scheelite-type strontium molybdate, -0.75% (001) biaxial strain by sX-LDA → computed lowest direct band-gap energy E_dir 5.060 eV